Calculated properties

amorphous In-Ga-Zn oxide (In:Ga:Zn = 3:1:2), In atom (with a share of the trapped electrons; neighbours O at 2.15, 2.27, 2.29 and 2.35 Å; nearest metal Zn at 2.70 Å; 1.93 Å from the defect) at an O vacancy (charge 0; the missing O was bonded to 3 In and 1 Zn; nearest metals Zn at 1.6 Å, In at 1.9 Å, In at 2.5 Å, In at 2.9 Å and In at 3.1 Å) by r²SCAN ΔSCF (remark: not checked against measurements; a learned potential made the glass; it may ionize in a larger cell) -> In 3d core-level shift (CLS) from the mean In binding energy in the pristine film -0.52 eV
gas-phase ion-pair formation e⁻ + TiCl3(NMe2) → TiCl3⁻ + NMe2⁺ + e⁻ by r²SCAN-D4//ωB97X-D3(BJ) (remark: not checked against measurements; a ground state's spin is unsure; the ion is taken intact, though it has a lower isomer) -> 0 K thermochemical threshold energy 9.96 eV
monoclinic HfO$_2$(001) surface, aminated to give 3.8 bridging NH$_2$ and 3.8 bridging OH per nm², onto which 7.6 HCl per nm² have been adsorbed, reaction HCl(g) → HCl(surface, split or whole), 1.05 nm² cell by r²SCAN+rVV10 (remark: not checked against measurements; a rebuilt layer, which a real surface needn't reach; the starting surface has a lower form) -> average reaction energy from zero to this coverage -1.43 eV, average reaction energy from 5.7 per nm² to this coverage -1.17 eV
removal of CO from gaseous Mo(CO)(N2) to leave Mo(N2) by PBE0-D3(BJ)//ωB97X-D3(BJ) (remark: not checked against measurements; a ground state's spin is unsure; a ligand is only loosely held, with no true bond) -> dissociation energy at 0 K 1.45 eV
amorphous SiBCN with 8% H (modelled as Si28B24N54C8H10), reaction B-N + H2 → B-H + H-N of one molecule with one B-N bond, at one 1.46 Å bond picked for a low transition state, with the attacked B bonded to 1 N and 2 C, and the leaving N to 1 B and 2 Si at angles of 98° and 130° to the bond by r²SCAN+rVV10 (remark: the glass is a bond-switching model; this glass's gap and easiest reactions may be those of defects) -> change in zero-point energy on forming the prereaction complex from the gas-phase molecule and the empty glass 0.04 eV
adsorbed CHCHCHCHC on the Si-terminated (011) facet of PtSi (axes chosen so that b < a < c) by r²SCAN+rVV10//rev-vdW-DF2 (remark: the same calculation in rev-vdW-DF2 missed its lab check; the surface itself rearranges) -> formation energy referenced to gas-phase CH$_4$ and H$_2$ 6.47 eV
shorted parallel-plate capacitor made of (0001)-oriented WZ GaN and (111)-oriented, titanium-terminated TiN electrodes, 8 cation planes thick, rock-salt TiN strained to fit the film, abrupt single-domain model, at the interface that the polarization points toward by r²SCAN+rVV10 (remark: not checked against measurements; the electrode is strained by up to 6.6%; the film reconstructed here) -> areal density of N(film)–Ti(electrode) contacts 34.2 per nm², smallest interatomic separation between film-side N and electrode-side Ti 2.30 Å, mean contact distance d(N_film–Ti_electrode) 2.31 Å, areal density of Ga(film)–Ti(electrode) contacts 34.2 per nm², smallest interatomic separation between film-side Ga and electrode-side Ti 3.02 Å, mean contact distance d(Ga_film–Ti_electrode) 3.02 Å
loss of one H atom from adsorbed CH$_2$N to the Ru(0001) surface, leaving HCN* and H* by r²SCAN+rVV10//rev-vdW-DF2 (remark: the same calculation in rev-vdW-DF2 missed its lab check) -> reaction barrier measured from the adsorbed reactant 0.99 eV